DFT results

transition state of the gas-phase oxidative addition Rh(acac)(CO) + CH4 → RhH(acac)(CH3)(CO), singlet path, step 2 of 2; acac: acetylacetonate / ωB97X-D3(BJ) / interatomic distance R(C-H) for the bond cleaved during the reaction: 1.65 Å / bond order (Mayer) of the C–H bond broken on going from reactants to products: 0.24 / Rh-C internuclear distance for the bond formed in going from reactants to products: 2.08 Å / MBO of the Rh–C bond that forms in the reaction: 0.86 / Rh-H internuclear distance for the bond formed in going from reactants to products: 1.52 Å / MBO of the Rh–H bond that forms in the reaction: 0.77
gas-phase abstraction Ru(EtCp)(dmpd) + OH → Ru(CH3C(CH2)CHC(CH2)CH2)(EtCp) + H2O, dmpd: 2,4-dimethylpentadienyl / ωB97X-D3(BJ) / length of the first reactant's carbon–hydrogen bond undergoing reaction: 1.10 Å / first-reactant Mayer bond order for the C–H bond that undergoes reaction: 0.96 / q_Hirshfeld(Ru) in the first reactant: 0.34 e / Hirshfeld (stockholder) charge on the carbon atom at the site of reaction in the first reactant: -0.11 e
the reactant complex of the gas-phase abstraction AlH(CH3)2 + CH3 → AlH(CH2)(CH3) + CH4, doublet / ωB97X-D3(BJ) / interatomic distance R(C-H) for the bond cleaved during the reaction: 1.10 Å / bond order (Mayer) of the C–H bond broken on going from reactants to products: 0.94 / C-H internuclear distance for the bond formed in going from reactants to products: 3.41 Å / MBO of the C–H bond that forms in the reaction: 0.00
reactant complex of the gas-phase abstraction Ru(EtCp)(dmpd) + H → Ru(cyclo[C(CHCH3)CHCHCHCH])(dmpd) + H2, doublet; dmpd: 2,4-dimethylpentadienyl / ωB97X-D3(BJ) / interatomic distance R(C-H) for the bond cleaved during the reaction: 1.10 Å / bond order (Mayer) of the C–H bond broken on going from reactants to products: 0.94 / H–H distance (bond formed in the reaction): 5.65 Å / MBO(H–H) for the bond made in the reaction: 0.00
the transition state of the gas-phase abstraction In(CH3)3 + CH3 → In(CH2)(CH3)2 + CH4, doublet path / ωB97X-D3(BJ) / breaking C–H bond length: 1.30 Å / breaking-bond C-H MBO: 0.56 / C-H distance (forming bond): 1.40 Å / Mayer bond order of the developing carbon–hydrogen bond: 0.49
the reactant complex of the gas-phase abstraction Ru(EtCp)2 + OH → Ru(cyclo[C(CHCH3)CHCHCHCH])(EtCp) + H2O, doublet / ωB97X-D3(BJ) / interatomic distance R(C-H) for the bond cleaved during the reaction: 1.10 Å / bond order (Mayer) of the C–H bond broken on going from reactants to products: 0.93 / O-H internuclear distance for the bond formed in going from reactants to products: 2.65 Å / MBO of the O–H bond that forms in the reaction: 0.00
the reactant complex of the gas-phase abstraction Ir(MeCp)(chd) + OH → Ir(cyclo[CH2CHCHCHCHCH])(MeCp) + H2O, doublet; chd: 1,3-cyclohexadiene / ωB97X-D3(BJ) / interatomic distance R(C-H) for the bond cleaved during the reaction: 1.10 Å / bond order (Mayer) of the C–H bond broken on going from reactants to products: 0.91 / O-H internuclear distance for the bond formed in going from reactants to products: 2.55 Å / MBO of the O–H bond that forms in the reaction: 0.00
the product complex of the gas-phase reaction Si(CH3)3(OCH3) + Si(O)(OSiH3)3 → Si(CH3)3(OCH2) + Si(OH)(OSiH3)3, doublet; second reactant: a molecular model of a non-bridging oxygen, which is an Si-O radical; surface modeled: silica / ωB97X-D3(BJ) / interatomic distance R(C-H) for the bond cleaved during the reaction: 2.13 Å / bond order (Mayer) of the C–H bond broken on going from reactants to products: 0.13 / O-H internuclear distance for the bond formed in going from reactants to products: 0.97 Å / MBO of the O–H bond that forms in the reaction: 0.89